DFT results

We ran SevenNet-0 (machine-learned potential) on I-AuBr in I41/amd and found that its ΔHf is -0.2 eV/atom. Measurements on AuBr (phase not stated) find a formation enthalpy of -14 kJ/mol (298 K).
When ordered Sn0.125Ge0.25Si0.625 in Amm2 is calculated with PET-OMat-S (machine-learned potential), the ΔHf is 0.1 eV/atom.
When Ti6CN5 in P2/m is calculated with BLYP (remark: doubtful: it includes the strain energy of another functional's geometry), the ΔHf is -1.8 eV/atom.
We ran MACE-MPA-0 (machine-learned potential) on BAlAsSb in R3m and found that its ΔHf is 0.0 eV/atom.
When InTiO3 in R3c is calculated with DFT-r2SCAN (remark: doubtful: it includes the strain energy of another functional's geometry), the ΔHf is -2.4 eV/atom.
We ran DFT-PBEsol on HfSi2N4 in R3m and found that its ΔHf is -1.1 eV/atom.
When Al2Hf5C3 in R-3m is calculated with DFT-r2SCAN (remark: doubtful: it includes the strain energy of another functional's geometry), the ΔHf is -0.9 eV/atom.
When HfZr2Ti5N4 in Amm2 is calculated with DFT (LDA) (remark: doubtful: it includes the strain energy of another functional's geometry), the ΔHf is -1.6 eV/atom.
When Ga2In4P3As3 in Cm is calculated with DFT-r2SCAN, the ΔHf is -0.4 eV/atom.
When ordered InSe0.5S0.5 in P-3m1 is calculated with DFT (LDA), the ΔHf is -0.6 eV/atom.
We ran DFT-PBE on H2Zn4AsPO10 in P1 (remark: doubtful: it includes the strain energy of another functional's geometry) and found that its ΔHf is -1.5 eV/atom.
We ran DFT-PBEsol on ordered CdIn0.5Ga1.5O4 in R-3m and found that its ΔHf is -1.7 eV/atom.
When NiCuLa4O8 in Cmmm is calculated with DFT-PBEsol, the ΔHf is -2.7 eV/atom.
When AlGa3H12 in R-3m is calculated with DFT-r2SCAN, the ΔHf is 0.2 eV/atom.
We ran DFT-PBEsol on Al2O3 in R-3 and found that its ΔHf is -3.1 eV/atom. Measurements on Al2O3 (phase not stated) find a formation enthalpy of -1676 kJ/mol (298.15 K).
We ran DFT-r2SCAN on BaCu2O2 in I41/amd and found that its ΔHf is -1.5 eV/atom.
When an isolated sheet of 1T-CrTe2 (1 layer thick) is calculated with r²SCAN+rVV10 (remark: doubtful: it includes the strain energy of another functional's geometry), the ΔHf is -0.2 eV/atom.
When MoRe2O9 in P-3m1 is calculated with DFT-PBEsol, the ΔHf is -1.8 eV/atom.
When AgCuO2 in C2/m is calculated with DFT (LDA) (remark: doubtful: it includes the strain energy of another functional's geometry), the ΔHf is -0.5 eV/atom.
We ran DFT-PBEsol on Ti4CN3 in P4/mmm and found that its ΔHf is -1.7 eV/atom.
When IrRu2 in C2/m is calculated with vdW-DF-cx (remark: doubtful: it includes the strain energy of another functional's geometry), the ΔHf is 0.0 eV/atom.
We ran DFT-PBE on Cd2P2O7 in C2/m and found that its ΔHf is -1.9 eV/atom.
When CeB2C2 in P4/mbm is calculated with LAK (remark: doubtful: it includes the strain energy of another functional's geometry), the ΔHf is -0.6 eV/atom.
When ZrC in R3m is calculated with DFT-PBE, the ΔHf is -0.5 eV/atom. Measurements on ZrC (Fm-3m) find a formation enthalpy of -188 kJ/mol (298 K).